Computed values

HSEsol predicts that Al$_{2}$BaSe$_{3}$Te (space group Aem2, orthorhombic) has a magnetic moment per atom of 0.0 μ_B/atom.